DFT results

When LiGa(PO4)F (P-1) is calculated with r2SCAN, the formation energy is -2.53 eV/atom.